Computed values

At the r2SCAN meta-GGA level, the (001) surface plane of monoclinic W4IrB4 in C2/m, No. 12 shows a surface energy of 3.0 J/m². According to r²SCAN+rVV10, trigonal Ba7AgGa5Se15 in P31c, No. 159 has a bulk modulus of 34 GPa. At the r²SCAN+rVV10 level, orthorhombic LiRa2PO2N2 in Cmc21, No. 36 shows a magnetic moment of 0.0 μB per atom. According to r2SCAN meta-GGA, LaAg2Cd8Sn in I41/amd has a magnetic moment of 0.0 μB per atom. According to HSE06+D3, orthorhombic InNHF in Pmn21, No. 31 has a magnetic moment of 0.0 μB per atom. At the r2SCAN meta-GGA level, tetragonal NaGaTe2 in I4/mcm, No. 140 (elements: metals) shows an energy of the cheapest swap of two unlike atoms of 2.20 eV. According to r2SCAN meta-GGA, tetragonal BaPtAl3 in I4mm, No. 107 has a shear modulus of 37 GPa and a Young's modulus of 94 GPa. According to r2SCAN meta-GGA, the (010) surface plane of monoclinic RbSr3Cu11FeO16 in Cm, No. 8 has a surface energy of 1.4 J/m². At the DFT (PBEsol) level, the (010) surface of Sc15Ru8OsPt7Si in Cm shows a surface energy of 2.0 J/m². According to r2SCAN meta-GGA, cubic Fe6Al2C in Fm-3m, No. 225 has a formation energy of 0.0 eV per atom. According to r²SCAN+U, a neutral O vacancy in La2MgTiO6 in P21/c has a change of the net moment by a vacancy of 0.00 μB. According to r²SCAN, quasi-harmonic to first order, monoclinic MoCrAl3Si in C2, No. 5 has a mean linear thermal expansion at 300 K by r2SCAN of 10.7 10⁻⁶/K, a mean linear thermal expansion from 300 to 1000 K by r2SCAN of 11.7 10⁻⁶/K, a mean Grüneisen parameter at 300 K by r2SCAN of 1.70 and a thermal pressure coefficient at 300 K by r2SCAN of 4.31 MPa/K. At the r2SCAN meta-GGA level, hexagonal NaBe4TaO7 in P63mc, No. 186 shows a shear modulus of 126 GPa and a Young's modulus of 314 GPa. According to r²SCAN+rVV10, rhombohedral TlCrTe2 in R-3m, No. 166 has a density of 7.56 g/cm³, an energy above competing phases of 10 meV/atom, a cohesive energy of 3.20 eV/atom and a states at Fermi level of 0.31 per eV per atom. At the HSE06 with spin-orbit coupling level, hexagonal Na2LiSb in P63/mmc, No. 194 shows an excess of the least direct gap over the band gap by HSE06 with spin-orbit coupling of 0.00 eV and a narrowing of HSE06's band gap by spin-orbit coupling of 0.20 eV. At the r²SCAN+U+rVV10 level, the (001) surface of CuO in P-1 shows a surface energy of 0.6 J/m².